Computed values

| Compound | Space group | Theory | Result |
|---|---|---|---|
| Mg2Al4Si5O18 | P1 | r2SCAN shifted to the HSE06 gap | photon energy hν at the 1 per micron onset of direct absorption 7.37 eV; computed optical absorption onset relative to E_g 1.10 eV; photon energy hν at the 10 per micron onset of direct absorption 8.61 eV; optical absorption coefficient for vertical transitions at a wavelength of 589 nm 0.00 per μm; photovoltaic efficiency limit of a 0.5 μm film from direct optical transitions 0.0 % |
| Te2SO4F6 | P212121 | r²SCAN | slope of E_g versus pressure -42.9 meV/GPa; computed derivative of the band gap with respect to ln V 0.57 eV; computed rate of change of the minimum vertical gap with the natural logarithm of volume -0.15 eV; K 13.3 GPa |
| MnNi₄Pt | F4̄3m | r²SCAN | net magnetic moment μ 1.12 μ_B/atom |
| SrCaFeNbO₆ | F4̄3m | r2SCAN with spin–orbit coupling | magnetic anisotropy energy density -0.067 MJ/m³; magnetocrystalline anisotropy energy -0.052 meV per magnetic atom |
| Ti₂Si₃ | Fmmm | r²SCAN | occupation n_3d per Ti atom 3.1; occupied Ti 3d band centre relative to E_F -2.21 eV; occupation n_3p per Si atom 2.9; occupied Si 3p band centre relative to E_F -4.28 eV |
| CaLaCuSeS₂ | Cmcm | r²SCAN | elastic stiffness C11 125 GPa; elastic stiffness C12 32.5 GPa; elastic stiffness C13 17.4 GPa; elastic stiffness C22 65.1 GPa; elastic stiffness C23 30.9 GPa; elastic stiffness C33 90.8 GPa |
| NiS₂ (nickel disulfide) | P2₁/c | r2SCAN+rVV10 | optical reflectivity R at 450 nm 34 %; optical reflectivity R at 550 nm 35 %; optical reflectivity R at 633 nm 36 %; optical reflectivity R at 650 nm 36 % |
| Ba₄Fe₂WMoO₁₂ | C2 | r2SCAN+U | net magnetic moment μ 0.00 μ_B/atom |
| SrCoRhAs2 | I-4m2 | r²SCAN | elastic stiffness C11 151 GPa; elastic stiffness C12 36.4 GPa; elastic stiffness C13 54.6 GPa; elastic stiffness C33 83.5 GPa; elastic stiffness C44 31.3 GPa; elastic stiffness C66 40.1 GPa |
| Sc₇In | Fm3̄m | r²SCAN | ΔH_f -0.09 eV per atom |
| TmYb2(BO3)2 | C2/m | r²SCAN | cell volume per atom 11.2 A^3/atom |
| TiVGeN | P3̄m1 | r²SCAN | largest magnetic moment from the spin density integrated over an atomic sphere 0.82 μB |
| Cs₂PdCl₄ (cesium tetrachloropalladate(II)) | P4/mmm | r2SCAN+rVV10 | density-of-states mass of conduction electrons 3.1 mₑ; conduction band effective density of states N_c at room temperature 1.4e+20 cm^-3; energy separation to the next conduction band 3.50 eV; hole effective mass m_h* 16 mₑ; valence band DOS mass 15 mₑ; N_V (300 K) 1.5e+21 cm^-3 |
| Sc₄MnPt₅ | P4/mmm | r²SCAN | Fermi-level density of states 0.46 per eV per atom |
| K₂RuO₃ | P6₃/m | HSE | computed band gap E_g 3.39 eV |
| HfTaGa | Fmmm | r²SCAN | Hf 5d PDOS at E_F (states/eV/Hf atom) 0.30; Ta 5d PDOS at E_F (states/eV/Ta atom) 0.46; Ga 4s PDOS at E_F (states/eV/Ga atom) 0.004; Ga 4p PDOS at E_F (states/eV/Ga atom) 0.079 |
| Rb3NaCe2S6 | C2/m | HSE | computed band gap E_g 2.47 eV |
| ScRuRh2B | P4/mmm | r²SCAN | mean Sc Bader volume 10.1 Å³; mean Ru Bader volume 17.4 Å³; mean Rh Bader volume 17.4 Å³; mean B Bader volume 6.1 Å³ |
| TiPO4 | C2/c | r2SCAN+U | net magnetization 0.16 T |
| La₂Ti₂O₅Se₂ | C2/m | r²SCAN | bulk modulus B 79 GPa |
| LaPtCu | P6̄m2 | r²SCAN | reflectance dip wavelength 670 nm; reflectance R(λ_dip) 45 % |
| La₂InGe₂ | P4/mbm | r²SCAN | unscreened free-carrier plasma energy ħω_p 3.13 eV; lowest principal unscreened plasma frequency 2.68 eV; lowest plasmon excitation energy 13.58 eV; solar absorptivity of the opaque material 45 %; visible light transmittance of a 10 nm film 21 %; width of the hyperbolic region 0.00 eV |
| Y₃AsTe₂ | Immm | r2SCAN+rVV10 | elastic stiffness C44 27.6 GPa; elastic stiffness C55 72.1 GPa; elastic stiffness C66 25.5 GPa |
| Mg₅VCl₁₂ | C2/m | r2SCAN+U+rVV10 | net magnetic moment μ 0.00 μ_B/atom |